First-principles data

cubic CaSiO3 perovskite [Pm-3m]
functional: WC
reciprocal of the direction-averaged inverse hole effective mass: 0.873 m₀

Al2TeO6 [P-31m], +1.5% biaxial strain in the (11-20) plane
functional: PBEsol
reciprocal of the direction-averaged inverse hole effective mass: 0.803 m₀
strain-induced change in total energy: 5.715 meV/atom
average of the two in-plane principal stresses (tension taken as positive): 6.668 GPa